Task: estimate the DFT (PBEsol) result for Li₂PtCd in F4̄3m, #216.
Answer: ΔEf -0.4 eV/atom